{"formula": "GaSe", "case": "free-standing 2D crystal, double layer, interlayer rotation 180°, Se at the Ga top site", "xc": "rev-vdW-DF2", "IP [eV]": 5.67}
{"formula": "MnBi₂Te₄", "case": "free-standing 2D crystal, bilayer, parallel stacking, Te over Te", "xc": "PBE+D3(BJ)", "IP [eV]": 4.53}
{"formula": "ordered InSe₀.₅S₀.₅", "case": "free-standing 2D crystal, double layer, interlayer rotation 180°, Se at the S top site", "xc": "LDA", "remark": "doubtful", "IP [eV]": 6.34}
{"formula": "MoSe₂", "case": "free-standing 2D crystal, double layer, interlayer rotation 180°, Se at the Mo top site", "xc": "PBE", "IP [eV]": 5.08}
{"formula": "PtSSe", "case": "sheet, two layers, turned 180°, S over Pt", "xc": "PBE+D3(BJ)", "remark": "doubtful", "IP [eV]": 4.82}
{"formula": "SnS2", "case": "sheet, two layers, turned 180°, S over a deeper S", "xc": "HSE06+D3(BJ)", "IP [eV]": 7.30}
{"formula": "Bi2S3", "case": "sheet", "xc": "revPBE+D3(BJ)", "IP [eV]": 6.31}
{"formula": "ZrS₂", "case": "free-standing 2D crystal, bilayer, parallel stacking, S above subsurface S", "xc": "optB88-vdW", "IP [eV]": 6.83}
{"formula": "GaTe", "case": "free-standing 2D crystal, bilayer, parallel stacking, Te over Te", "xc": "PBE0@PBE", "IP [eV]": 5.72}
{"formula": "WS₂", "case": "free-standing 2D crystal, bilayer, 0° twist, S atop W", "xc": "rev-vdW-DF2", "remark": "doubtful", "IP [eV]": 5.47}
{"formula": "NiSO", "case": "free-standing 2D crystal", "xc": "rev-vdW-DF2", "remark": "doubtful", "IP [eV]": 5.73}
{"formula": "BiSbSe₃", "case": "free-standing 2D crystal, double layer, interlayer rotation 180°, Se–Se eclipsed across the interface", "xc": "LDA", "IP [eV]": 5.73}
{"formula": "Bi₂SeTe₂", "case": "free-standing 2D crystal, bilayer, 0° twist, Te atop Se", "xc": "PBE+D3(BJ)", "IP [eV]": 5.05}
{"formula": "MoTe₂", "case": "free-standing 2D crystal, bilayer, parallel stacking, Te over Te", "xc": "LDA", "IP [eV]": 5.08}
{"formula": "PtO2", "case": "sheet, two layers, parallel, O over a deeper O", "xc": "rSCAN", "IP [eV]": 7.40}
{"formula": "SbGaSe₂S", "case": "free-standing 2D crystal, double layer, interlayer rotation 180°, Se at the S top site", "xc": "PBE+D3(BJ)", "remark": "doubtful", "IP [eV]": 5.37}
{"formula": "PbBi₂Te₄", "case": "free-standing 2D crystal, bilayer, parallel stacking, Te above subsurface Te", "xc": "HSE06", "IP [eV]": 5.30}
{"formula": "ordered In₀.₅Ga₀.₅S", "case": "free-standing 2D crystal", "xc": "PBE+D3", "remark": "doubtful", "IP [eV]": 6.17}
{"formula": "MoS₂", "case": "free-standing 2D crystal, bilayer, parallel stacking, S over S", "xc": "LDA", "IP [eV]": 5.74}
{"formula": "GaS", "case": "sheet", "xc": "HSE06@PBE", "IP [eV]": 6.85}
{"formula": "SnSiCS", "case": "free-standing 2D crystal, double layer, interlayer rotation 180°, Sn at the S top site", "xc": "LDA", "remark": "doubtful", "IP [eV]": 3.63}
{"formula": "SbGaSe₂Te", "case": "free-standing 2D crystal", "xc": "PBE+D3(BJ)", "remark": "doubtful", "IP [eV]": 4.40}
{"formula": "PtSe₂", "case": "free-standing 2D crystal, double layer, interlayer rotation 180°, Se–Se eclipsed across the interface", "xc": "r2SCAN", "IP [eV]": 5.63}
{"formula": "WTe₂", "case": "free-standing 2D crystal, bilayer, parallel stacking, Te over Te", "xc": "HSE06@PBE", "IP [eV]": 4.69}
{"formula": "CdI2", "case": "sheet, two layers, parallel, I over Cd", "xc": "LDA", "IP [eV]": 6.35}
{"formula": "AsSbSe2Te", "case": "sheet, two layers, parallel, Se over Se", "xc": "PBE+D3", "remark": "doubtful", "IP [eV]": 5.14}
{"formula": "HfSe2", "case": "sheet", "xc": "optB86b-vdW", "IP [eV]": 6.48}
{"formula": "ordered In₀.₅Ga₀.₅Se", "case": "free-standing 2D crystal, two monolayers stacked with a 180° twist, selenium over hollow sites", "xc": "PBEsol+D3(BJ)", "remark": "doubtful", "IP [eV]": 5.56}
{"formula": "BiSbSeTe₂", "case": "free-standing 2D crystal, bilayer, 0° twist, Te atop Se", "xc": "optB86b-vdW", "remark": "doubtful", "IP [eV]": 5.00}
{"formula": "InS", "case": "free-standing 2D crystal", "xc": "r2SCAN", "IP [eV]": 6.70}
{"formula": "InGaSTe", "case": "free-standing 2D crystal, double layer, interlayer rotation 180°, S at the Ga top site", "xc": "r2SCAN+D3(BJ)-ATM", "remark": "doubtful", "IP [eV]": 4.94}
{"formula": "CdCl₂", "case": "free-standing 2D crystal, double layer, interlayer rotation 180°, Cl–Cl eclipsed across the interface", "xc": "PBEsol+D3", "IP [eV]": 8.04}